First-principles data

Crystal  Space group  System  Theory  Remark  Result
Sr<sub>2</sub>Bi<sub>2</sub>O<sub>7</sub>  Imma  -  DFT-HSE06  -  calculated band gap 1.7 eV
InTeSe<sub>2</sub>  P4<sub>2</sub>2<sub>1</sub>2  -  r2SCAN+rVV10  -  formation energy -0.3 eV/atom
Sr<sub>2</sub>CoPd<sub>6</sub>(311) surface  Fm-3m  -  DFT-r2SCAN  -  surface energy 1.3 J/m2
Sc<sub>2</sub>Pd<sub>5</sub>Bi<sub>3</sub>  C2/c  -  r2SCAN+rVV10  -  calculated band gap 0.0 eV
SrCaCrTiO<sub>6</sub>  P4<sub>2</sub>/n  -  r2SCAN+DMFT on the frontier bands at 600 K  -  instantaneous local moment along one axis by DMFT on the frontier bands 1.99 μB
PBrCl<sub>4</sub>  P4/nmm  -  DFT-HSE06  -  calculated least direct gap 3.50 eV
CuPtMo<sub>2</sub>S<sub>6</sub>  P-3m1  -  r2SCAN+rVV10  the magnetic order is undecided  largest atomic moment 0.25 μB; magnetisation 0.05 T; size of the spin polarisation at Fermi level 29 %; lead of parallel spins over the best other order 1 meV per magnetic atom
Co<sub>5</sub>SiP<sub>2</sub>  Amm2  -  r2SCAN+rVV10  -  net magnetic moment 0.0 μB/atom
HfCuGeAs  P4/nmm  -  DFT-r2SCAN  -  density 9.89 g/cm³; cohesive energy 4.81 eV/atom; states at Fermi level 0.127 per eV per atom
IrO(AsO<sub>4</sub>)  C2/c  -  r2SCAN+rVV10  -  largest atomic moment 0.43 μB; magnetisation 0.00 T; size of the spin polarisation at Fermi level 0.00 %; lead of parallel spins over the best other order -17 meV per magnetic atom
Na<sub>9</sub>Li<sub>4</sub>Fe<sub>3</sub>Zr<sub>3</sub>Ti<sub>5</sub>O<sub>27</sub>  P3  -  DFT-r2SCAN  -  net magnetic moment 0.0 μB/atom
CrIrO<sub>6</sub>  R-3  double counting: following, bands: pbesol, kelvin: 600  PBEsol+DMFT at 600 K, paramagnetic  -  paramagnet's gap by DMFT 0.0 eV; mass enhancement by DMFT 1.24; electronic heat capacity coefficient γ by DMFT, per formula unit 17.8 mJ/(mol K²); lasting local moment by DMFT 0.52 μB; instantaneous local moment by DMFT 1.86 μB